At the DFT-PBE level, rock-salt CeO (remark: doubtful) shows a DOS near EF (about ±0.2 eV) of 2.519 states/eV per atom.
According to PW91, ordered Ta0.25Nb0.75N [P-6m2] has a DOS near EF (about ±0.2 eV) of 0.092 states/eV per atom.